Simulation summary

Crystal  Space group  Case  Theory  Remark  Result
LaScIr4  F-43m  -  PET-OMat-S (machine-learned potential)  -  average volume per atom 18.2 A^3/atom
B4 MgO  -  under uniaxial strain of -2.4% in the [1-100] direction, other dimensions fixed  rigid-ion Morse (force field)  -  lowest Γ-point phonon frequency excluding acoustic modes (imaginary reported as negative) 148.4 1/cm
Cs2TeI6  Fm-3m  -  r2SCAN  -  average volume per atom 46.8 A^3/atom
O₆PbSn₂Sr  I-42m, No. 121  -  PBE  -  theoretical band-gap energy 1.36 eV
BaHfO₆Sc₂  R32, No. 155  -  HSEsol  -  theoretical Eg (direct) 4.192 eV
B₈FeMg₃  Cmmm, No. 65  under biaxial strain of +0.5% in the (001) plane  r2SCAN  doubtful  average volume per atom 9.1 A^3/atom
CoSi₄Ti₂Zr  Pm, No. 6  -  PET-OMat-S (machine-learned potential)  -  bulk modulus B0 135 GPa
cubic perovskite GeI₃Rb  -  lattice parameters set to CsGeI₃ values  PBEsol  -  theoretical Eg (direct) 0.339 eV
C₅HfWZr₃  R3m, No. 160  -  PBEsol  -  density of electronic states g(E) within roughly 0.2 eV on either side of the Fermi level 0.234 states/eV per atom
Ca₃OSi  Imma, No. 74  +2% equibiaxial strain in (001), other strain components zero  PBE  -  elastic strain energy 7.001 meV/atom; ⟨σ∥⟩ (tension positive) 2.667 GPa
NbSSe  P-6m2, No. 187  +3% [0001] uniaxial strain  GFN1-xTB (tight binding)  -  density of electronic states g(E) within roughly 0.4 eV on either side of the Fermi level 1.044 states/eV per atom; elastic strain energy 7.048 meV/atom; uniaxial tensile stress (negative in compression) 4.486 GPa
SiZr  Cmmm, No. 65  -  r2SCAN  -  density of electronic states g(E) within roughly 0.2 eV on either side of the Fermi level 0.420 states/eV per atom
ordered Si₂.₅Ge₀.₅N₄  Cc, No. 9  under biaxial strain of +1% in the (001) plane  PBEsol  -  CBM effective mass 0.49 m₀
O₂Sb  P4₂/mnm, No. 136  -  r2SCAN  -  density of electronic states g(E) within roughly 0.2 eV on either side of the Fermi level 0.304 states/eV per atom
Se₂Zr  P-3m1, No. 164  -  LDA  doubtful  VRH shear modulus G 29.94 GPa; Young's modulus E in the Hill approximation 71.26 GPa; elastic tensor component C11 120.8 GPa; elastic tensor component C12 25.63 GPa; elastic tensor component C13 8.38 GPa; elastic tensor component C33 52.40 GPa
HfO₉Pb₃Sn₂  Cmmm, No. 65  -  SCAN  doubtful  harmonic mean of the directional hole effective masses 1.599 m₀